DFT results

1. Ag3Cu2CoSn2 (space group R3m): PBEsol calculated electronic band gap 0.00 eV